Computed values

Task: estimate the DFT (PBEsol) result for LiMg$_{14}$SbO$_{16}$ [P4/mmm].
Answer: V/N 10 Å³ per atom

Q: What does DFT (PBEsol) give for CsRbPtCl$_{6}$ [F$\bar{4}$3m]?
A: The hole effective mass m$_{h}$* harmonically averaged over directions is 2.911 m_e.

Task: estimate the DFT (PBE) result for ordered Ta$_{0.5}$Nb$_{0.5}$WMo [Amm2] (+2% [010] uniaxial strain, lateral dimensions fixed).
Answer: density of electronic states g(E) within roughly 0.2 eV on either side of the Fermi level 0.501 states/eV per atom

Task: estimate the DFT (PBE) result for SiSn [P63/mmc].
Answer: Θ$_{D}$ (elastic) 243.2 K

Q: What does DFT (PBEsol) give for α-NiS [P63/mmc] (+2% biaxial strain in the (0001) plane, other dimensions held)?
A: The lowest zone-centre optic mode frequency (negative when imaginary) is 64.00 cm⁻¹.

Task: estimate the PET-OMAD-S (machine-learned potential) result for HfNbSiGe [Pmm2].
Answer: Voigt–Reuss–Hill shear modulus 37.95 GPa, Young's modulus (Voigt–Reuss–Hill average) 104.1 GPa, Poisson's ratio (Voigt–Reuss–Hill average) 0.371, longitudinal wave speed c$_{L}$ in a polycrystal 4.513 km/s, shear sound speed (polycrystalline) 2.041 km/s and Θ$_{D}$ (elastic) 266.7 K

Task: estimate the PBE0@PBE result for ordered Ge$_{0.5}$Si$_{0.5}$O$_{2}$ [Cmmm] (-1.5% isotropic strain within the (001) plane).
Answer: calculated minimum direct energy gap 6.046 eV

Task: estimate the r2SCAN meta-GGA result for BaS$_{2}$ [C2/c].
Answer: Voigt–Reuss–Hill shear modulus 14.56 GPa, Young's modulus (Voigt–Reuss–Hill average) 38.74 GPa, Poisson's ratio (Voigt–Reuss–Hill average) 0.330, longitudinal wave speed c$_{L}$ in a polycrystal 3.913 km/s, shear sound speed (polycrystalline) 1.971 km/s and Θ$_{D}$ (elastic) 212.3 K

Task: estimate the DFT (PBEsol) result for PdCo$_{3}$ [Pm$\bar{3}$m] (cell parameters taken from PdCu$_{3}$).
Answer: lowest zone-centre optic mode frequency (negative when imaginary) 69.96 cm⁻¹

Q: What does DFT (PBE) give for Ni$_{5}$B [I4/mmm]?
A: The heat of formation is 0.1 eV/atom.

Task: estimate the DFT (PBEsol) result for ordered Hg$_{0.5}$Zn$_{0.5}$Se [R3m] (-2% isotropic strain within the (0001) plane).
Answer: V/N 25 Å³ per atom

Q: What does HSE06@PBE give for ordered W$_{0.5}$Mo$_{0.5}$Se$_{0.5}$Te$_{1.5}$ [P3m1] (-1% isotropic strain within the (0001) plane)?
A: The calculated energy gap is 1.1 eV.

Task: estimate the DFT (PBEsol) result for Ta$_{2}$O$_{5}$ [Cmmm] (starting from the P2/m structure).
Answer: relative energy E$_{rel}$ (reference: Cmmm structure) 0.00 meV atom⁻¹

Q: What does GFN1-xTB (tight binding) give for GaAs [R$\bar{3}$m]?
A: The Voigt–Reuss–Hill shear modulus is 25.72 GPa, the Young's modulus (Voigt–Reuss–Hill average) is 65.83 GPa, the C$_{11}$ is 74.51 GPa, the C$_{12}$ is 27.99 GPa, the C$_{13}$ is 32.29 GPa and the C$_{33}$ is 129.6 GPa.
In experiments on GaAs (F-43m), the Young's modulus is 117 GPa. In experiments on GaAs (phase not stated), the shear modulus is 46.6 GPa (isotropic average).

Task: estimate the DFT (PBEsol) result for Pb$_{4}$SnS$_{5}$ [I4/mmm] (cell parameters taken from Pb$_{4}$SnSe$_{5}$).
Answer: ⟨d$_{NN}$⟩ 2.964 angstrom and ⟨d$_{NN}$⟩ (S site, 6-fold coordination) 3.033 angstrom

Task: estimate the Tersoff (force field) result for Ge5Si3 [P3m1] (-1.6% uniaxial strain along [11-20]).
Answer: lowest zone-centre optic mode frequency (negative when imaginary) 78.88 cm⁻¹